DFT results

Ho3Ir3Ga8 (Immm, orthorhombic) by r2SCAN meta-GGA → formation enthalpy -0.75 eV per atom
RbCeSnSe3 (P21/m, monoclinic) by r²SCAN+rVV10 shifted to the HSE06 gap → calculated absorption onset energy minus bandgap 0.16 eV, lowest photon energy with direct absorption coefficient α_dir ≥ 10 μm⁻¹ 3.00 eV, α at 589 nm (direct transitions only) 0.83 per μm, theoretical maximum power conversion efficiency of a 0.5 μm thick solar cell from direct absorption 20.8 %
Y3Ga2Si2 (C2/m) by r2SCAN meta-GGA → DOS at EF 0.47 per eV per atom
Ta6Mo5Au (Immm, orthorhombic) by r2SCAN meta-GGA → formation enthalpy -0.18 eV per atom
Sr2AuScO6 (Fm-3m) by r²SCAN with spin–orbit coupling → magnitude of the valence-band spin splitting 0.00 meV, valence-band spin-splitting strength αv 0.00 eV Å, magnitude of the conduction-band spin splitting 0.00 meV, spin-splitting coefficient α for conduction electrons 0.00 eV Å
CuRu2O6 (P42/mnm, tetragonal) by r²SCAN+U → Ru NQCC (absolute value) 84.7 MHz, highest zero-field quadrupole resonance frequency of the Ru nuclei 24.1 MHz
NdV2O6(IO3) (Pbcm) by r2SCAN meta-GGA → density-of-states mass of conduction electrons 12 m_e, electron effective density of states (Nc) at 300 K 1.1e+21 per cm³, energy offset of the second conduction band from the first 0.00 eV, effective hole mass 5.5 m_e, mdh* 5.9 m_e, effective density of states at the valence band edge at 300 K 3.6e+20 per cm³
Sr2Rh4InGa3 (P-4m2) by r2SCAN meta-GGA → atomic volume 19.8 Å³ per atom
Ba2Cu5Si4 (C2/m, monoclinic) by r2SCAN meta-GGA → interband imaginary permittivity ε″ at 3 eV 10, interband imaginary permittivity ε″ at 5 eV 7.4
Ag2Au4Zn (Cmmm, orthorhombic) by r2SCAN meta-GGA → mean Bader atomic volume of silver 17.7 Å^3, mean Bader atomic volume of gold 18.5 Å^3, mean Bader atomic volume of zinc 11.0 Å^3
Y5TiP6 (C2/m, monoclinic) by r2SCAN meta-GGA → interband imaginary permittivity ε″ at 3 eV 11, interband imaginary permittivity ε″ at 5 eV 8.5
BiCrBr6 (C2, monoclinic) by HSE06 hybrid DFT → calculated minimum direct band gap 2.69 eV, calculated band gap in the presence of spin-orbit coupling 2.45 eV
MnTi(SO4)3 (R3c, rhombohedral) by HSE06 hybrid DFT → highest Mn on-site moment magnitude within atom-centered spheres 4.28 Bohr magnetons
BaLuHO2 (P3221, trigonal) by r2SCAN meta-GGA → energy separation between the two highest valence bands 0.27 eV
LaIn4SnS8 (R3m, rhombohedral) by r²SCAN+rVV10 → number of electrons in occupied 5s states per Sn atom 1.8, EF-referenced center of mass of the occupied Sn 5s partial DOS -6.11 eV, number of electrons in occupied 5p states per Sn atom 1.7, number of electrons in occupied 3p states per S atom 4.6, EF-referenced center of mass of the occupied S 3p partial DOS -3.68 eV
Ag3InGa8Se14 (Cm, monoclinic) by r²SCAN+rVV10 → mean Bader atomic volume of silver 22.5 Å^3, mean Bader atomic volume of indium 32.7 Å^3, mean Bader atomic volume of gallium 14.5 Å^3, mean Bader atomic volume of selenium 31.0 Å^3
CaY2Sb2 (P4/mbm, tetragonal) by r²SCAN+rVV10 → mean Bader charge on yttrium atoms 1.50 e, mean Bader charge on antimony atoms -1.97 e
RbSrLaBr6 (P-31c, trigonal) by r²SCAN+rVV10 shifted to the HSE06 gap → ordinary refractive index at 589 nm 1.71, refractive index along the c axis at 589 nm 1.69
Fr2PuBr6 (Fm-3m, cubic) by r²SCAN+U → atomic volume 39.9 Å³ per atom
Ti5VRh6 (Immm) by r2SCAN meta-GGA (remark: metallic, and in good metals electrons carry most of the heat) → Pugh's ratio B/G 2.59, longitudinal wave speed cL 6.00 km/s, transverse elastic wave velocity vt 3.03 km/s, average speed of sound 3.39 km/s, Debye temperature 414 K, minimum lattice thermal conductivity κ_min 1.1 W/(m·K)
YAsSe4 (P-1, triclinic) by r²SCAN+rVV10 → number of electrons in occupied 4d states per Y atom 1.7, number of electrons in occupied 4s states per As atom 1.5, mean energy of the filled arsenic 4s states measured from the valence band edge -12.44 eV, number of electrons in occupied 4p states per As atom 2.9, number of electrons in occupied 4p states per Se atom 4.4, mean energy of the filled selenium 4p states measured from the valence band edge -2.17 eV
NbPd7 (I4/mmm, tetragonal) by r2SCAN meta-GGA → unscreened plasma frequency 3.70 eV, rms electron group velocity at EF 4.38 ×10⁵ m/s, resistivity–mean free path product (ρλ) 17.1 ×10⁻¹⁶ Ω m², lowest free-carrier plasma energy 3.64 eV, maximum Drude plasma frequency 3.72 eV, ρ × λ (best axis) 16.9 ×10⁻¹⁶ Ω m²
SrAgZn (Imm2, orthorhombic) by r2SCAN meta-GGA → modulus of rigidity (G) 16.8 GPa, Young's modulus E 44.3 GPa, Poisson's ratio (μ) 0.32, density 5.86 g/cm³, bulk modulus 38.6 GPa, universal anisotropic index 0.40
KBiHgBr6 (P312) by r²SCAN+rVV10 → in-plane (ab) electron effective mass 0.76 m_e, electron effective mass along c 0.64 m_e
CrFeSb4 (P2/m) by r2SCAN meta-GGA → DOS at EF 0.53 per eV per atom
CaMg2Zn2In2 (R-3m) by r2SCAN meta-GGA → atomic volume 22.9 Å³ per atom
Sc2Pt3AuSi4 (P-4m2, tetragonal) by r2SCAN meta-GGA → number of electrons in occupied 3p states per Si atom 3.0, EF-referenced center of mass of the occupied Si 3p partial DOS -4.49 eV
Cr2MnPt9 (P4/mmm, tetragonal) by r2SCAN meta-GGA → atomic volume 14.9 Å³ per atom
potassium thioarsenite (P213, cubic) by HSE06 hybrid DFT → calculated electronic band gap 3.59 eV
LaMo2B6 (Immm, orthorhombic) by r2SCAN meta-GGA → formation enthalpy -0.51 eV per atom
Cs2Ni3Te4 (Fmmm) by r²SCAN+rVV10 shifted to the HSE06 gap → refractive index at 589 nm for light polarized along a 3.51, index of refraction for b-polarized light (589 nm) 3.62, refractive index along the c axis at 589 nm 3.90
SrPd (Pnma, orthorhombic) by r2SCAN meta-GGA → interband imaginary permittivity ε″ at 0.5 eV 50, interband imaginary permittivity ε″ at 0.75 eV 41, interband imaginary permittivity ε″ at 1 eV 33, interband imaginary permittivity ε″ at 1.25 eV 25, interband imaginary permittivity ε″ at 1.5 eV 16, interband imaginary permittivity ε″ at 2 eV 10